Simulation summary

Within transition-state theory on RPBE with r²SCAN+rVV10's prefactor, a single In adatom at a square-microfacet (A-type) step on the Re(0001) surface (remark: the same calculation in r2SCAN+rVV10 missed its lab check on barriers) is found to have a rate per path of hopping along the step's foot (25 °C) of 8.2e+07 s⁻¹, a rate per path of hopping along the step's foot (100 °C) of 6.5e+08 s⁻¹, a rate per path of hopping along the step's foot (250 °C) of 6.9e+09 s⁻¹ and a rate per path of hopping along the step's foot (400 °C) of 2.6e+10 s⁻¹.